Calculated properties

transition-state theory on r2SCAN+rVV10 run on biaxially strained H-covered Si(001)-(2×1), ε = −3.0%, reaction Ge2H6(g) + H* → GeH3* + GeH4(g) (exchange with a surface group; the two bonds swap partners) at a surface Si atom, 2.22 nm² slab cell (remark: not checked against measurements; a lower path may exist) finished: log₁₀ of the rate of crossing the barrier from the gas, per free site, in s⁻¹, at p = 1 Torr and T = 400 °C = -16.1, log₁₀ of the rate of crossing the barrier from the gas, per free site, in s⁻¹, at p = 1 Torr and T = 600 °C = -11.7, log₁₀ of the rate of crossing the barrier from the gas, per free site, in s⁻¹, at p = 1 Torr and T = 800 °C = -8.9, log₁₀ of the rate of crossing the barrier from the gas, per free site, in s⁻¹, at p = 1 Torr and T = 1000 °C = -7.0, log10 of the rate constant in s⁻¹ from the adsorbed state at 400 °C = -7.0, log10 of the rate constant in s⁻¹ from the adsorbed state at 600 °C = -2.3
transition-state theory on HSE06-D3(BJ)//r2SCAN+rVV10 run on amorphous SiO2 with 4.1 F/nm², ligand transfer F* + Al(CH3)3 → CH3* + AlF(CH3)2, which hands CH3 to a top Si atom (originally bonded to 3 O and 1 F), lateral cell area of 1.45 nm² (remark: r2SCAN+rVV10 missed its lab check on barriers; one patch of a glass that a learned potential made) finished: log10 of the rate per vacant site in s⁻¹ for barrier crossing from the gas phase, 1 Torr and 150 °C = -5.0, log10 of the rate per vacant site in s⁻¹ for barrier crossing from the gas phase, 1 Torr and 250 °C = -4.2, log10 of the rate per vacant site in s⁻¹ for barrier crossing from the gas phase, 1 Torr and 350 °C = -3.6, log10 of the rate constant (s⁻¹) from the adsorbed state at 150 °C = -0.5, log10 of the rate constant (s⁻¹) from the adsorbed state at 250 °C = 1.6, log10 of the rate constant (s⁻¹) from the adsorbed state at 350 °C = 3.0
transition-state theory on HSE06-D3(BJ)//r2SCAN+rVV10 run on H-terminated Ge(001)-(2×1) except at the reaction site, reaction SiH3Cl(g) → SiH2Cl* + H* (dissociative adsorption) at the two atoms of one dimer (bare Ge and bare Ge), 2.56 nm² slab cell (remark: r2SCAN+rVV10 missed its lab check on barriers) finished: log₁₀ of the rate of crossing the barrier from the gas, per free site, in s⁻¹, at p = 1 Torr and T = 300 °C = 2.1, log₁₀ of the rate of crossing the barrier from the gas, per free site, in s⁻¹, at p = 1 Torr and T = 400 °C = 2.1, log₁₀ of the rate of crossing the barrier from the gas, per free site, in s⁻¹, at p = 1 Torr and T = 500 °C = 2.1, log10 of the rate constant in s⁻¹ from the adsorbed state at 300 °C = 8.3, log10 of the rate constant in s⁻¹ from the adsorbed state at 400 °C = 8.8, log10 of the rate constant in s⁻¹ from the adsorbed state at 500 °C = 9.2
transition-state theory on HSE06-D3(BJ)//r2SCAN+rVV10 run on otherwise H-covered Si(001)-2×1, reaction NH3(g) → NH2* + H* (dissociative adsorption) at the two atoms of one dimer (bare Ge and bare Ge), 2.36 nm² cell (remark: r2SCAN+rVV10 missed its lab check on barriers) finished: log₁₀ of the rate of crossing the barrier from the gas, per free site, in s⁻¹, at p = 1 Torr and T = 400 °C = 1.5, log₁₀ of the rate of crossing the barrier from the gas, per free site, in s⁻¹, at p = 1 Torr and T = 600 °C = 1.8, log₁₀ of the rate of crossing the barrier from the gas, per free site, in s⁻¹, at p = 1 Torr and T = 800 °C = 1.9, log₁₀ of the rate of crossing the barrier from the gas, per free site, in s⁻¹, at p = 1 Torr and T = 1000 °C = 2.1, log10 of the rate constant in s⁻¹ from the adsorbed state at 400 °C = 3.5, log10 of the rate constant in s⁻¹ from the adsorbed state at 600 °C = 5.4